DFT results

| crystal | space group | system | functional | root-mean-square displacement of Ga along one axis at 298 K by PBEsol [Å] |
|---|---|---|---|---|
| Zr5Ga2C3 | R-3m | element: Ga | PBEsol, harmonic | 0.122 |